Simulation summary

Crystal & Space group & Functional & Closest Ni–O contact distance [Å] & Closest Sr–O contact distance [Å] \\
\hline
SrNi$_{2}$O$_{4}$ (strontium nickel oxide) & P2$_{1}$/m, No. 11 & r²SCAN+U & 1.86 & 2.41 \\